r2SCAN run on Zr6Sb2N (C2/m) finished: electric field gradient Vzz at Sb = 6.35 ×10²¹ V/m², η of the EFG at Sb = 0.02, absolute value of the nuclear quadrupole coupling constant of antimony = 83.3 MHz, frequency of the uppermost Sb NQR line = 25.0 MHz, electric field gradient Vzz at N = 1.02 ×10²¹ V/m², η of the EFG at N = 0.43
r2SCAN run on orthorhombic ScFeIn₂ (Cmcm) finished: electric field gradient Vzz at In = 9.34 ×10²¹ V/m², η of the EFG at In = 0.11, absolute value of the nuclear quadrupole coupling constant of indium = 174 MHz, frequency of the uppermost In NQR line = 29.0 MHz
r2SCAN run on orthorhombic Mo₂FeB₂ (Immm) finished: electric field gradient Vzz at B = -0.27 ×10²¹ V/m², η of the EFG at B = 0.63, absolute value of the nuclear quadrupole coupling constant of boron = 0.265 MHz, frequency of the uppermost B NQR line = 0.141 MHz
r2SCAN run on monoclinic La₄Sn₂N (P2₁/m) finished: electric field gradient Vzz at N = -0.38 ×10²¹ V/m², η of the EFG at N = 0.04, absolute value of the nuclear quadrupole coupling constant of nitrogen = 0.188 MHz, frequency of the uppermost N NQR line = 0.143 MHz